formula  symmetry  method  remark  formation energy [eV/atom]  measured
Ge8Sn4SeSTe10  Cm, #8  LDA  doubtful: it includes the strain energy of another functional's geometry  -0.15  -
Ti2Zr4Ge3  Amm2, #38  r²SCAN  -  -0.64  -
Mg2Hg2Zn3S7  Cm  MACE-MPA-0 (machine-learned potential)  -  -0.78  -
TlCsI4  P2_1/c, #14  r²SCAN  -  -1.04  -
Mn2SrF6  C2/m, #12  r²SCAN  not the ground state  -3.31  -
Zr4O4TeS3  I4mm, #107  r2SCAN+D3(BJ)  -  -2.70  -
Co5Ta  Cmmm, #65  PET-OMat-S (machine-learned potential)  -  -0.09  -
RuPt2Al4  R-3m  r²SCAN  -  -1.03  -
AlCu6Y2  P-3m1, #164  PET-OMat-S (machine-learned potential)  -  -0.25  -
Zn2AuZr  F-43m, #216  PBEsol  -  -0.37  -
kyanite (Al2SiO5)  -  WC  doubtful: it includes the strain energy of another functional's geometry  -2.97  formation enthalpy -2593.7 kJ/mol (kyanite, 298 K)
InLi2SbSe4  I-4m2, #119  PET-MAD-S 1.6 (machine-learned potential)  -  -0.82  -
NiCeSi4  Cmcm, #63  r²SCAN  -  -0.41  -
Li2BaSrSb2  P-3m1  LDA  doubtful: it includes the strain energy of another functional's geometry  -1.00  -
ordered Mg0.5Hg0.5Se0.125S0.125Te0.75  Cm, #8  r²SCAN  -  -0.64  -
Al5CuPtSr  Imm2, #44  BEEF-vdW  doubtful: it includes the strain energy of another functional's geometry  -0.51  -
MnBa2B2O6  C2/m, #12  PBEsol  not the ground state  -2.55  -
Al5LiS4Se4  P-42m, #111  PBEsol  -  -0.98  -
Tl3SbAs2Te6  C2/m, #12  LDA  doubtful: it includes the strain energy of another functional's geometry  -0.09  -
ordered CaPtSi0.5Ge0.5  P2_1, #4  r²SCAN  -  -1.01  -
ordered Cd0.8Zn0.2S  Imm2, #44  r²SCAN  -  -0.82  -
Ti4Nb3Pt2  P-3m1  r2SCAN-L  doubtful: it includes the strain energy of another functional's geometry  -0.47  -
SnAg6SO8  I4_1/amd, #141  r²SCAN  -  -0.80  -
Cd6TeS4Se  Cm, #8  PBEsol  -  -0.55  -
La2AsTe  Pmmn  r2SCAN+D4  doubtful: it includes the strain energy of another functional's geometry  -1.90  -
BaSr2CaZr2Ti2O12  R3m  LAK  doubtful: it includes the strain energy of another functional's geometry  -3.52  -
Y6Zn5Al  Cmmm  HSE06  doubtful: it includes the strain energy of another functional's geometry  -0.42  -
BiTe2  C2/m, #12  PBEsol+D3(BJ)  doubtful: it includes the strain energy of another functional's geometry  -0.09  -
Au4Ag2Li2Cd  C2/m  r2SCAN+D4+SOC  doubtful: it includes the strain energy of another functional's geometry  -0.29  -
GaAg2PdY4  R-3m, #166  r²SCAN  -  -0.58  -
LiSbS  P21/m  r2SCAN+D4  doubtful: it includes the strain energy of another functional's geometry  -0.87  -
dititanium carbide  P-3m1, #164  rev-vdW-DF2  doubtful: it includes the strain energy of another functional's geometry  -0.67  -